Calculated properties

HSEsol gives hexagonal KIF2 (P6_3/mmc) (under biaxial strain of +3% in the (10-10) plane) a cell volume per atom of 26.2 Å³/atom.